Computed values

* ZnSn2O5 [Cmcm, #63], N_O, Wyckoff position 4c at (0, 0.78, 0.25), growth conditions giving the defect its lowest formation energy: r²SCAN with HSE06 band edges energy of defect formation with the Fermi level at the gap centre 2.79 eV
* rock-salt RbH [Fm-3m], Cd on Rb's site, in equilibrium with the phases into which the crystal would decompose: r²SCAN+rVV10 with HSE06 band edges energy of defect formation with the Fermi level at the gap centre 1.01 eV
* zinc-blende InP, B_In, in the growth environment that most promotes this defect: r²SCAN+rVV10 with HSE06 band edges energy of defect formation with the Fermi level at the gap centre 2.02 eV
* distorted antiperovskite Ca3AsN, O_As, in the growth environment that most promotes this defect: r²SCAN with HSE06 band edges energy of defect formation with the Fermi level at the gap centre 1.90 eV
* Sr2ZnWO6 [P21/c], Fe on Zn's site, in the growth that favours it most: r²SCAN with HSE06 band edges (remark: further charges may be stable; The perfect crystal gains by a distortion that a defect or a carrier set off in another calculation, so it is probably unstable at 0 K, and these numbers are for the undistorted form) energy of defect formation with the Fermi level at the gap centre -0.75 eV
* zinc-blende AlP, Si_Al, in the growth environment that most promotes this defect: r²SCAN with HSE06 band edges (remark: further charges may be stable) energy of defect formation with the Fermi level at the gap centre -0.11 eV
* Ba3(BO3)P [P6_3/mmc, #194], Si_B, in the growth environment that most promotes this defect: r²SCAN with HSE06 band edges energy of defect formation with the Fermi level at the gap centre 1.69 eV
* Lu5GaS9 [P-1, #2], Lu_i, in the growth environment that most promotes this defect: r²SCAN with HSE06 band edges (remark: further charges may be stable) energy of defect formation with the Fermi level at the gap centre 0.59 eV